DFT results

| crystal | functional | remark | result |
|---|---|---|---|
| SiFI(ads) → SiI(ads) + F(ads) on Si-terminated PtSi(011) (axes b < a < c) | rev-vdW-DF2 | - | F-Si separation at the saddle point for the dissociating bond 1.87 Å; imaginary frequency of the transition state (magnitude, rigid slab) 7 cm^-1; net Bader charge of the adsorbate at the transition state 0.20 e; zero-point energy correction to the forward activation energy -0.02 eV |
| surface decomposition of SiCl₃F* to SiCl₃* + F* on the Si termination of NbSi₂(101̄2) | rev-vdW-DF2 | the saddle is mainly another motion than the bond's breaking | F-Si separation at the saddle point for the dissociating bond 1.73 Å; imaginary frequency of the transition state (magnitude, rigid slab) 37 cm^-1; net Bader charge of the adsorbate at the transition state -0.44 e; zero-point energy correction to the forward activation energy -0.03 eV |
| SiF₂I(ads) → SiFI(ads) + F(ads) on Si-terminated IrSi(011) (axes b < a < c) | rev-vdW-DF2 | - | F-Si separation at the saddle point for the dissociating bond 1.99 Å; imaginary frequency of the transition state (magnitude, rigid slab) 175 cm^-1; net Bader charge of the adsorbate at the transition state -0.01 e; zero-point energy correction to the forward activation energy -0.03 eV |
| formation of F* and Si* from SiF* on Si-terminated TiSi₂(111) (Strukturbericht C54) | rev-vdW-DF2 | the surface itself rearranges | F-Si separation at the saddle point for the dissociating bond 1.90 Å; imaginary frequency of the transition state (magnitude, rigid slab) 165 cm^-1; net Bader charge of the adsorbate at the transition state -0.66 e; zero-point energy correction to the forward activation energy -0.03 eV |
| MoSi₂(101̄1) surface reaction SiFI* → SiI* + F* (hexagonal crystal structure, Si-terminated slab) | rev-vdW-DF2 | - | F-Si separation at the saddle point for the dissociating bond 1.87 Å; imaginary frequency of the transition state (magnitude, rigid slab) 76 cm^-1; net Bader charge of the adsorbate at the transition state -0.50 e; zero-point energy correction to the forward activation energy -0.02 eV |
| the reaction SiF4* → SiF3* + F* on W(110) | rev-vdW-DF2 | DFT didn't follow the whole path | F-Si separation at the saddle point for the dissociating bond 1.62 Å; imaginary frequency of the transition state (magnitude, rigid slab) 81 cm^-1; net Bader charge of the adsorbate at the transition state -0.35 e; zero-point energy correction to the forward activation energy -0.03 eV |
| surface decomposition of SiCl₂F* to SiCl₂* + F* on the Si termination of TaSi₂(101̄2) | rev-vdW-DF2 | the saddle has no imaginary mode on a rigid slab | F-Si separation at the saddle point for the dissociating bond 2.04 Å; net Bader charge of the adsorbate at the transition state -0.78 e; zero-point energy correction to the forward activation energy -0.03 eV |
| *SiH₃F → *SiH₃ + *F on the Ni/Si-terminated NiSi(111) facet | rev-vdW-DF2 | - | F-Si separation at the saddle point for the dissociating bond 1.85 Å; imaginary frequency of the transition state (magnitude, rigid slab) 321 cm^-1; net Bader charge of the adsorbate at the transition state -0.30 e; zero-point energy correction to the forward activation energy -0.03 eV |
| surface decomposition of SiHF* to SiH* + F* on the Si termination of Mo₅Si₃(110) | rev-vdW-DF2 | - | F-Si separation at the saddle point for the dissociating bond 2.60 Å; imaginary frequency of the transition state (magnitude, rigid slab) 93 cm^-1; net Bader charge of the adsorbate at the transition state -0.79 e; zero-point energy correction to the forward activation energy -0.03 eV |
| elementary step SiCl₃F* → SiCl₃* + F* on the Si-terminated (011) surface of MnP-type RhSi (axes b < a < c) | rev-vdW-DF2 | further bonds break past the saddle | F-Si separation at the saddle point for the dissociating bond 1.66 Å; imaginary frequency of the transition state (magnitude, rigid slab) 132 cm^-1; net Bader charge of the adsorbate at the transition state -0.30 e; zero-point energy correction to the forward activation energy -0.03 eV |
| dissociation of adsorbed SiFI₂ into adsorbed SiI₂ and adsorbed F on the Ru/Si-terminated (110) surface of CsCl-type RuSi | rev-vdW-DF2 | - | F-Si separation at the saddle point for the dissociating bond 2.60 Å; imaginary frequency of the transition state (magnitude, rigid slab) 18 cm^-1; net Bader charge of the adsorbate at the transition state -0.47 e; zero-point energy correction to the forward activation energy -0.02 eV |
| surface decomposition of SiF₂* to SiF* + F* on the Si termination of Mo₃Si(110) | rev-vdW-DF2 | - | F-Si separation at the saddle point for the dissociating bond 1.85 Å; imaginary frequency of the transition state (magnitude, rigid slab) 95 cm^-1; net Bader charge of the adsorbate at the transition state -0.59 e; zero-point energy correction to the forward activation energy -0.02 eV |